Relaxed structures from a DFT study of a Ge vacancy near the interface of SiO2 on relaxed Si0.25Ge0.75(001)

They can include metastable forms and reference structures, such as a clean host or a free molecule. Learned potentials proposed many of the starting structures, and made any amorphous part.

A periodic cell (Ge69H4O72Si66, charge -4), relaxed in HSE06:
211
Lattice="11.2212 0 0 0 11.2212 0 0.0683 0.5976 30.4881" pbc="T T T"
O 10.554 5.54 0.073
O 11.123 0.384 0.376
O 5.361 9.291 0.475
O 3.561 11.134 0.459
Ge 6.678 1.189 0.561
Ge 1.682 7.432 0.59
Si 4.823 4.853 0.779
Si 6.71 6.398 0.799
Si 0.972 1.525 0.887
Si 10.105 10.414 0.885
Si 9.646 4.511 0.964
Si 5.869 8.371 1.762
Si 2.748 0.374 1.865
Ge 5.682 2.957 1.994
Ge 2.932 5.8 1.951
Ge 0.085 8.681 2.038
Ge 8.352 0.208 2.095
Ge 11.101 3.107 2.205
Ge 8.366 5.809 2.401
Ge 4.276 7.32 3.349
Ge 4.164 1.606 3.361
Ge 7.036 9.821 3.353
Ge 1.64 10 3.39
Ge 1.437 4.54 3.508
Ge 9.726 1.635 3.571
Ge 7.056 4.213 3.634
Ge 9.98 7.244 3.584
Ge 5.54 11.269 4.718
Ge 0.036 0.122 4.768
Si 2.842 3.031 4.779
Ge 5.556 5.744 4.807
Si 8.494 8.631 4.836
Si 2.688 8.392 4.898
Si 8.49 2.997 5.067
Ge 0.462 6.218 5.203
Ge 1.433 1.608 6.145
Si 9.976 4.505 6.138
Si 4.13 9.879 6.091
Ge 6.997 1.497 6.169
Si 4.136 4.402 6.231
Ge 7.069 7.172 6.151
Si 9.881 9.95 6.224
Ge 2.568 5.951 7.263
Ge 0.183 8.361 7.284
Ge 5.585 2.966 7.533
Ge 5.578 8.575 7.521
Ge 2.821 11.33 7.527
Ge 0.024 3.031 7.563
Ge 8.498 5.767 7.569
Ge 8.457 11.35 7.562
Ge 1.516 4.412 8.928
Ge 4.116 7.115 8.866
Ge 9.868 7.273 8.939
Ge 1.366 9.88 8.898
Ge 4.181 1.569 8.973
Ge 9.844 1.586 8.966
Ge 7.051 4.345 8.956
Ge 7.033 9.937 8.962
Ge 11.212 5.74 10.321
Ge 5.572 5.764 10.316
Si 2.841 8.577 10.316
Si 2.826 2.999 10.369
Si 8.47 2.98 10.36
Si 8.422 8.577 10.367
Ge 0.029 11.348 10.358
Ge 5.619 11.368 10.367
Si 9.827 4.349 11.739
Si 4.205 4.367 11.73
Ge 1.437 7.154 11.701
Ge 7 7.178 11.73
Si 4.212 9.947 11.712
Si 9.793 9.965 11.703
Ge 1.45 1.601 11.759
Ge 7.071 1.598 11.751
Ge 11.174 8.545 13.049
Ge 5.645 3.056 13.129
Ge 8.417 5.734 13.108
Ge 2.895 11.378 13.12
Ge 11.237 3.017 13.18
Ge 2.814 5.722 13.166
Ge 5.566 8.571 13.16
Ge 8.474 11.366 13.153
Ge 1.381 9.951 14.4
Ge 9.826 7.103 14.529
Ge 4.329 1.608 14.553
Ge 9.834 1.608 14.601
Ge 4.119 7.195 14.619
Ge 7.074 9.919 14.554
Ge 1.437 4.351 14.697
Ge 6.994 4.462 14.651
Si 8.506 8.538 15.924
Si 2.641 8.595 15.92
Ge 0.081 11.359 15.93
Si 2.872 2.881 16.022
Si 8.417 3.017 15.965
Ge 5.755 11.373 15.983
Ge 11.238 5.839 16.113
Ge 5.565 5.93 16.121
Ge 3.757 10.38 17.017
Si 2.037 0.875 17.108
Si 10.311 9.528 17.097
Si 7.213 1.558 17.331
Si 0.814 7.846 17.263
Si 4.262 4.3 17.35
Si 7.064 7.393 17.42
Ge 9.898 4.218 17.451
H 10.904 3.185 17.99
O 8.398 0.943 18.342
O 7.747 6.307 18.422
Si 5.542 2.683 18.507
O 3.321 5.065 18.521
O 6.497 8.55 18.482
H 3.941 10.031 18.498
O 9.897 9.976 18.648
O 1.857 0.845 18.786
O 1.003 7.71 18.931
O 4.372 1.619 18.977
Si 8.887 5.49 19.21
Si 9.015 11.103 19.381
Si 2.941 1.598 19.711
O 0.916 5.217 19.684
Si 2.409 4.631 19.774
O 9.948 6.573 19.822
O 2.309 3.054 19.924
O 6.175 3.206 19.916
Si 0.326 6.694 19.982
Si 6.672 9.168 19.958
O 7.732 10.377 20.069
O 9.975 0.621 20.495
O 8.152 4.811 20.508
O 5.235 9.71 20.518
Si 6.705 4.27 20.975
O 7.155 8.027 21.025
O 5.603 5.45 21.085
O 3.209 0.989 21.176
O 3.006 5.158 21.174
O 3.996 7.538 21.313
O 0.669 7.138 21.502
Si 4.24 5.998 21.731
Si 4.45 9.021 21.758
Si 10.586 11.488 21.957
O 3.159 9.854 22.236
O 10.101 9.974 22.206
O 0.976 11.481 22.199
O 6.846 3.496 22.378
Si 2.586 11.371 22.386
Si 6.956 8.022 22.629
O 5.565 8.821 22.943
O 9.946 1.266 23.05
Si 0.512 6.895 23.082
O 6.918 6.513 23.184
O 4.223 5.845 23.34
O 11.028 5.484 23.419
O 8.169 8.718 23.387
Si 9.693 9.16 23.524
O 10.758 7.992 23.73
O 3.117 0.686 23.819
O 1.934 6.995 23.827
Si 6.585 3.066 23.902
O 5.223 2.228 24.067
O 7.745 2.034 24.335
Si 9.353 1.968 24.378
O 9.89 3.465 24.414
Si 3.218 6.314 24.522
Si 10.154 5.011 24.698
Si 7.181 5.943 24.681
O 6.578 4.437 24.781
O 9.706 10.071 24.815
Si 4.108 1.4 24.896
O 8.778 5.844 24.853
O 2.818 5.024 25.382
O 3.942 7.405 25.456
O 9.79 1.213 25.734
O 3.235 2.477 25.705
O 6.526 7.009 25.714
O 10.983 5.197 26.049
Si 10.24 10.914 26.048
O 4.779 11.596 25.964
O 0.632 10.828 26.134
Si 3.256 3.9 26.456
Si 5.195 7.611 26.469
O 5.224 9.181 26.867
O 4.695 4.227 27.09
Si 4.523 10.609 27.258
O 9.605 10.295 27.387
O 2.913 10.466 27.355
Si 1.44 11.071 27.532
O 2.228 3.86 27.663
Si 10.754 5.128 27.654
O 1.359 1.425 27.812
O 5.022 6.726 27.797
O 9.243 5.598 27.98
O 10.98 3.591 28.154
O 6.844 4.796 28.332
Si 5.281 5.184 28.267
O 0.609 6.147 28.295
Si 1.203 2.899 28.447
O 0.657 10.274 28.684
O 5.041 11.179 28.68
Si 10.325 9.777 28.758
O 10.384 8.185 28.896
Si 8.098 5.453 29.128
Si 0.216 7.108 29.572
O 4.567 4.984 29.68
H 7.393 2.298 29.757
O 7.546 6.845 29.766
O 1.568 2.864 29.991
O 9.518 10.446 29.96
O 8.679 4.483 30.292
H 2.723 9.025 30.435
Si 5.099 11.35 30.356

A periodic cell (Ge69H4O72Si66, charge +2), relaxed in HSE06:
211
Lattice="11.2212 0 0 0 11.2212 0 0.0683 0.5976 30.4881" pbc="T T T"
O 10.654 5.615 0.123
Ge 1.642 7.626 0.33
O 3.551 11.217 0.418
Ge 6.67 1.203 0.483
O 5.302 9.361 0.5
O 11.111 0.637 0.589
Si 4.865 4.769 0.618
Si 6.684 6.401 0.643
Si 10.124 10.569 0.841
Si 9.681 4.578 0.914
Si 1.015 1.765 1.009
Ge 3.249 6.224 1.542
Si 5.923 8.401 1.659
Si 2.764 0.431 1.813
Ge 5.702 2.949 1.946
Ge 0.099 8.741 1.911
Ge 8.337 0.265 2.04
Ge 8.263 5.8 2.296
Ge 11.12 3.374 2.462
Ge 4.199 1.599 3.313
Ge 9.875 7.274 3.34
Ge 7.107 9.815 3.285
Ge 1.6 10.051 3.289
Ge 4.39 7.291 3.354
Ge 9.725 1.665 3.53
Ge 7.052 4.186 3.578
Ge 11.179 5.435 4.452
Ge 0.019 0.116 4.712
Si 2.882 8.588 4.711
Ge 5.593 11.232 4.69
Ge 5.601 5.69 4.797
Si 8.493 8.573 4.814
Si 2.969 2.787 4.959
Si 8.389 2.883 5.024
Ge 1.447 7 5.912
Ge 7.067 7.144 6.134
Si 4.206 9.913 6.142
Si 9.861 9.938 6.14
Ge 6.968 1.409 6.195
Ge 1.386 1.524 6.17
Si 4.182 4.348 6.195
Si 9.83 4.316 6.169
Ge 0.02 8.447 7.43
Ge 2.786 5.726 7.542
Ge 5.626 8.552 7.535
Ge 5.582 2.871 7.568
Ge 11.222 2.955 7.579
Ge 8.462 5.734 7.557
Ge 2.856 11.299 7.57
Ge 8.472 11.287 7.577
Ge 1.422 9.85 8.938
Ge 4.179 1.529 9.028
Ge 9.827 1.525 8.992
Ge 1.424 4.319 9.001
Ge 7.049 4.293 8.962
Ge 4.202 7.154 8.953
Ge 9.832 7.153 8.982
Ge 7.043 9.913 8.99
Si 8.457 2.922 10.373
Si 2.822 2.953 10.401
Ge 5.594 5.704 10.353
Ge 11.206 5.704 10.397
Si 2.844 8.531 10.377
Si 8.428 8.543 10.375
Ge 5.638 11.331 10.411
Ge 11.235 11.291 10.375
Ge 7.015 7.14 11.748
Si 4.218 9.916 11.74
Si 9.79 9.914 11.727
Ge 1.446 1.544 11.774
Ge 7.073 1.568 11.79
Si 4.2 4.325 11.756
Si 9.805 4.292 11.761
Ge 1.438 7.116 11.758
Ge 8.41 5.688 13.128
Ge 11.165 8.508 13.085
Ge 2.9 11.344 13.141
Ge 5.646 3.024 13.156
Ge 11.224 2.959 13.189
Ge 2.82 5.677 13.196
Ge 5.574 8.532 13.175
Ge 8.479 11.327 13.175
Ge 1.379 9.926 14.411
Ge 9.812 7.056 14.548
Ge 4.33 1.57 14.567
Ge 9.83 1.569 14.628
Ge 4.129 7.152 14.633
Ge 7.07 9.888 14.568
Ge 1.43 4.303 14.707
Ge 6.99 4.438 14.673
Si 8.492 8.501 15.927
Si 2.65 8.568 15.907
Ge 0.082 11.322 15.939
Si 2.873 2.84 16.018
Si 8.424 3.001 15.971
Ge 5.751 11.344 15.991
Ge 11.223 5.782 16.118
Ge 5.571 5.897 16.139
Ge 3.763 10.343 17.021
Si 2.041 0.84 17.116
Si 10.298 9.492 17.094
Si 0.818 7.809 17.24
Si 7.217 1.541 17.332
Si 4.261 4.263 17.348
Ge 9.907 4.168 17.483
Si 7.061 7.367 17.453
H 10.933 3.115 17.931
O 8.444 0.909 18.249
O 7.768 6.239 18.367
Si 5.534 2.645 18.528
O 3.312 5.071 18.451
O 6.504 8.508 18.499
H 3.973 9.973 18.486
O 9.875 9.934 18.621
O 1.861 0.811 18.768
O 4.371 1.564 18.948
O 1.005 7.679 18.881
Si 8.89 5.463 19.232
Si 9.011 11.089 19.355
O 0.919 5.196 19.612
Si 2.94 1.578 19.706
Si 2.418 4.628 19.73
O 2.33 3.048 19.822
O 9.959 6.557 19.781
O 6.158 3.218 19.9
Si 0.339 6.667 19.959
Si 6.661 9.177 19.974
O 7.688 10.417 19.997
O 9.974 0.607 20.444
O 8.146 4.786 20.506
O 5.209 9.698 20.495
Si 6.679 4.282 20.976
O 5.612 5.491 21.047
O 3.024 5.151 21.115
O 7.199 8.094 21.064
O 3.181 1.005 21.176
O 3.977 7.546 21.323
O 0.71 7.099 21.461
Si 4.238 6.005 21.709
Si 4.426 9.032 21.759
Si 10.552 11.473 21.928
O 3.127 9.863 22.216
O 10.071 9.953 22.157
O 0.937 11.491 22.186
O 6.762 3.511 22.375
Si 2.544 11.372 22.377
Si 6.962 8.098 22.669
O 5.547 8.866 22.944
O 9.858 1.235 23.002
Si 0.508 6.851 23.04
O 6.922 6.574 23.192
O 4.207 5.811 23.316
O 11.034 5.428 23.356
O 8.146 8.812 23.474
Si 9.71 9.155 23.5
O 10.699 7.916 23.64
O 3.073 0.685 23.812
O 1.908 6.958 23.831
Si 6.517 3.093 23.906
O 5.124 2.316 24.129
O 7.65 2.017 24.299
Si 9.256 1.96 24.308
O 9.795 3.455 24.344
Si 3.2 6.27 24.496
Si 10.131 4.982 24.617
Si 7.198 5.966 24.665
O 6.585 4.468 24.78
O 8.796 5.864 24.846
O 9.952 10.043 24.792
Si 4.044 1.395 24.892
O 2.808 4.971 25.366
O 3.931 7.344 25.46
O 9.691 1.225 25.683
O 6.543 7.008 25.74
O 3.133 2.387 25.79
O 4.748 11.566 25.933
O 10.992 5.117 25.979
Si 10.273 10.989 26.01
O 0.653 11.088 26.237
Si 3.233 3.854 26.434
Si 5.186 7.579 26.447
O 5.175 9.141 26.907
O 4.716 4.141 27.022
Si 4.508 10.594 27.213
O 9.617 10.336 27.345
O 2.908 10.502 27.448
Si 10.762 5.122 27.557
Si 1.464 11.166 27.626
O 2.282 3.907 27.728
O 5.034 6.669 27.792
O 9.261 5.614 27.93
O 1.449 1.459 28.166
O 11.015 3.643 28.195
Si 5.293 5.113 28.157
O 0.554 6.221 28.213
O 6.855 4.727 28.343
Si 1.246 3.003 28.547
Si 10.306 9.859 28.713
O 0.657 10.27 28.718
O 5.069 11.187 28.65
Si 8.122 5.425 29.042
O 10.272 8.268 28.983
Si 0.139 7.156 29.46
O 4.575 4.863 29.597
H 7.436 2.383 29.75
O 7.57 6.833 29.697
O 9.567 10.638 29.921
O 1.509 3.157 30.142
O 8.758 4.518 30.254
H 2.719 9.254 30.311
Si 5.073 11.391 30.268

A periodic cell (Ge69H4O72Si66, charge -3, net moment 1 μB), relaxed in HSE06:
211
Lattice="11.2212 0 0 0 11.2212 0 0.0683 0.5976 30.4881" pbc="T T T"
O 10.581 5.536 0.09
O 11.149 0.335 0.387
O 5.415 9.286 0.464
O 3.593 11.106 0.464
Ge 6.701 1.178 0.551
Ge 1.701 7.419 0.576
Si 4.849 4.852 0.779
Si 6.75 6.391 0.809
Si 0.992 1.489 0.87
Si 10.118 10.379 0.892
Si 9.669 4.493 0.954
Si 5.905 8.368 1.754
Si 2.775 0.354 1.857
Ge 2.956 5.805 1.946
Ge 5.7 2.947 1.979
Ge 0.122 8.656 2.046
Ge 8.37 0.196 2.09
Ge 11.107 3.066 2.179
Ge 8.407 5.783 2.414
Ge 4.193 1.589 3.348
Ge 4.295 7.342 3.33
Ge 1.452 4.492 3.449
Ge 7.074 9.807 3.359
Ge 1.662 9.99 3.394
Ge 9.737 1.616 3.57
Ge 7.063 4.2 3.625
Ge 10.015 7.241 3.601
Ge 5.57 11.268 4.719
Ge 0.054 0.11 4.769
Si 2.839 3.005 4.75
Ge 5.577 5.768 4.777
Si 2.729 8.394 4.902
Si 8.522 8.616 4.862
Si 8.486 2.979 5.058
Ge 0.462 6.082 5.167
Ge 1.44 1.602 6.146
Si 9.957 4.475 6.142
Si 4.146 9.897 6.085
Ge 6.996 1.498 6.172
Si 4.127 4.418 6.152
Ge 7.075 7.17 6.158
Si 9.919 9.931 6.236
Ge 2.574 5.905 7.325
Ge 0.228 8.365 7.376
Ge 5.561 2.993 7.532
Ge 5.588 8.596 7.509
Ge 2.828 11.335 7.529
Ge 11.226 3.007 7.557
Ge 8.504 5.771 7.572
Ge 8.463 11.339 7.571
Ge 1.443 4.402 8.949
Ge 7.036 4.365 8.95
Ge 4.101 7.181 8.866
Ge 1.365 9.93 8.938
Ge 4.17 1.586 8.972
Ge 9.823 1.591 8.979
Ge 9.852 7.282 8.959
Ge 7.023 9.948 8.972
Ge 5.544 5.777 10.304
Si 2.823 8.609 10.342
Si 2.816 3.014 10.368
Si 8.444 2.993 10.361
Ge 11.181 5.757 10.353
Si 8.405 8.59 10.377
Ge 5.61 11.388 10.371
Ge 11.23 11.378 10.383
Si 4.187 4.385 11.732
Ge 1.427 7.167 11.714
Ge 6.971 7.196 11.729
Si 4.205 9.971 11.725
Si 9.778 9.976 11.712
Ge 1.432 1.628 11.771
Ge 7.058 1.611 11.758
Si 9.799 4.355 11.752
Ge 5.631 3.071 13.13
Ge 8.386 5.746 13.109
Ge 11.159 8.557 13.055
Ge 2.88 11.399 13.126
Ge 11.217 3.033 13.193
Ge 2.802 5.735 13.175
Ge 5.551 8.589 13.17
Ge 8.461 11.379 13.159
Ge 1.367 9.967 14.402
Ge 9.804 7.115 14.525
Ge 4.314 1.625 14.557
Ge 9.82 1.618 14.609
Ge 4.106 7.208 14.625
Ge 7.061 9.935 14.56
Ge 1.423 4.366 14.704
Ge 6.975 4.474 14.658
Si 2.629 8.611 15.92
Si 8.49 8.552 15.923
Ge 0.067 11.369 15.933
Si 2.858 2.895 16.026
Si 8.405 3.03 15.968
Ge 5.74 11.389 15.984
Ge 5.55 5.941 16.127
Ge 11.217 5.851 16.109
Ge 3.745 10.395 17.018
Si 2.023 0.888 17.11
Si 10.296 9.539 17.098
Si 7.203 1.57 17.337
Si 0.8 7.855 17.26
Si 4.251 4.31 17.358
Si 7.052 7.405 17.42
Ge 9.889 4.228 17.452
H 10.901 3.192 17.971
O 8.39 0.947 18.335
O 7.744 6.314 18.406
Si 5.53 2.688 18.515
O 3.308 5.073 18.522
O 6.485 8.559 18.476
H 3.938 10.045 18.496
O 9.883 9.982 18.645
O 1.842 0.852 18.783
O 0.99 7.711 18.922
O 4.354 1.624 18.962
Si 8.877 5.5 19.208
Si 9.003 11.109 19.384
Si 2.929 1.602 19.712
O 0.905 5.222 19.677
Si 2.397 4.636 19.778
O 9.939 6.581 19.818
O 2.298 3.058 19.92
O 6.158 3.2 19.926
Si 0.317 6.699 19.982
Si 6.659 9.173 19.957
O 7.717 10.384 20.064
O 9.964 0.622 20.495
O 8.138 4.812 20.494
O 5.221 9.711 20.514
Si 6.697 4.27 20.979
O 7.146 8.028 21.016
O 5.593 5.447 21.084
O 3.205 0.989 21.171
O 2.994 5.16 21.177
O 3.986 7.538 21.308
O 0.665 7.142 21.498
Si 4.231 6 21.732
Si 4.439 9.019 21.756
Si 10.58 11.488 21.958
O 3.151 9.855 22.235
O 10.102 9.972 22.207
O 0.971 11.488 22.193
O 6.857 3.498 22.379
Si 2.579 11.373 22.384
Si 6.951 8.02 22.622
O 5.558 8.816 22.938
O 9.939 1.261 23.053
Si 0.509 6.893 23.08
O 6.921 6.509 23.175
O 4.22 5.848 23.34
O 11.028 5.478 23.41
O 8.163 8.719 23.376
Si 9.688 9.156 23.521
O 10.749 7.985 23.727
O 3.113 0.689 23.816
O 1.93 6.994 23.828
Si 6.588 3.065 23.902
O 5.228 2.222 24.056
O 7.75 2.041 24.347
Si 9.357 1.964 24.384
O 9.906 3.456 24.426
Si 3.215 6.317 24.523
Si 10.158 5.006 24.692
Si 7.182 5.939 24.672
O 6.569 4.437 24.779
O 8.778 5.831 24.848
O 9.697 10.057 24.82
Si 4.111 1.4 24.887
O 2.822 5.028 25.389
O 3.942 7.408 25.457
O 9.795 1.201 25.737
O 3.247 2.479 25.703
O 6.53 7.008 25.706
O 10.991 5.204 26.043
Si 10.24 10.9 26.047
O 4.781 11.596 25.957
O 0.633 10.802 26.131
Si 3.265 3.9 26.455
Si 5.202 7.612 26.459
O 5.237 9.182 26.861
O 4.701 4.228 27.098
Si 4.532 10.606 27.246
O 9.61 10.289 27.395
O 2.922 10.458 27.359
Si 1.445 11.055 27.522
Si 10.767 5.118 27.643
O 2.238 3.849 27.665
O 1.358 1.41 27.797
O 5.035 6.733 27.795
O 9.261 5.596 27.985
O 10.987 3.581 28.145
O 6.853 4.801 28.34
Si 5.29 5.192 28.262
O 0.626 6.125 28.3
Si 1.208 2.882 28.43
O 0.667 10.262 28.685
O 5.057 11.173 28.672
Si 10.337 9.761 28.754
O 10.401 8.167 28.893
Si 8.113 5.451 29.125
Si 0.231 7.093 29.564
O 4.582 5.001 29.685
H 7.435 2.295 29.763
O 7.576 6.844 29.78
O 1.572 2.833 29.979
O 9.534 10.406 29.975
O 8.692 4.479 30.292
Si 5.126 11.337 30.338
H 2.743 9.026 30.446
